Al(iPr-amd)I adsorbed on Al-terminated Ni2Al3(10-11), iPr-amd: N,N'-diisopropylacetamidinate | rev-vdW-DF2 (remark: some starts fell apart, so it may be short-lived) | shortest bond from adsorbate Al to surface Al: 2.52 Å | shortest bond from adsorbate C to surface Al: 2.08 Å | shortest bond from adsorbate N to surface Al: 2.02 Å | Al-C bond length within the adsorbate: 2.51 Å | longest C-C bond length within the adsorbate: 1.53 Å | Al-N bond length within the adsorbate: 1.97 Å